r²SCAN gives Sr_Ca in hexagonal Ca2PdAl3 in P6_3/mmc, No. 194 (1 out of 12) a density of states within about 0.4 eV of the Fermi level of 0.386 states/eV per atom.
GGA-PBEsol gives N substituting for C (site 2 of 8) in WSi7C8 in Pm (1 in 16) a substitution energy of -0.7 eV.
HSE predicts that Cu_Fe (next to 9 Ni and 3 Pd) in monoclinic Fe3CoPd2Ni6 in Pm, No. 6 (1 out of 6) has a density of states within about 0.4 eV of the Fermi level of 0.295 states/eV per atom, a spin polarisation near the Fermi level of -31.73 %, a net spin moment of the cell of 31.85 μB and a largest spin moment on one atom of 3.575 μB.
GGA-PBEsol gives neutral V_Te (4-fold site) in orthorhombic CsUTiTe5 in Pmma, No. 51 (32 atoms per supercell) a density of states within about 0.4 eV of the Fermi level of 0.981 states/eV per atom, a spin polarisation near the Fermi level of 63.12 %, a net spin moment of the cell of 8.485 μB and a largest spin moment on one atom of 1.870 μB.
r²SCAN gives orthorhombic Mn4Ir2Rh4Pt2AlGa3 in Fmm2, No. 42 a net magnetic moment of 1.1 μB/atom.
SOGGA gives Ru substituting for Si in ε-FeSi in P213 (1 in 16) (remark: doubtful: the moment doesn't fit the electron count, so bands are partly filled on this k-mesh) a net spin moment of the cell of 13.86 μB and a largest spin moment on one atom of 1.705 μB.
GGA-PBEsol predicts that P substituting for O in zircon-type LuVO4 in I41/amd (4.17% P) has a net spin moment of the cell of 1 μB and a largest spin moment on one atom of 0.323 μB.
HSE gives Co5GaAl4 in P4/mmm a calculated band gap of 0.0 eV.
HSE gives S_Br (2-fold site) in orthorhombic TlPbBr3 in Cmcm, No. 63 (1 out of 18) a substitution energy of 2.3 eV.
HSE03 gives trigonal ZrNb3CN3 in P3m1, No. 156 a density of states within about 0.4 eV of the Fermi level of 0.335 states/eV per atom.
LAK gives monoclinic MoWB4 in Cm, No. 8 a density of states within about 0.4 eV of the Fermi level of 0.276 states/eV per atom.
r²SCAN gives Mn6Al17CdSi2 in Cm a lattice constant a of 12.88 Å, a lattice constant b of 7.439 Å and a lattice constant c of 7.653 Å.